DFT results

Within DFT (r2SCAN), CaCuCl4 in I4/mcm is found to have a largest local spin magnetic moment μ_spin of 0.553 Bohr magnetons. Within DFT (LDA), GdLiS2 in R-3m is found to have a largest local spin magnetic moment μ_spin of 6.907 Bohr magnetons.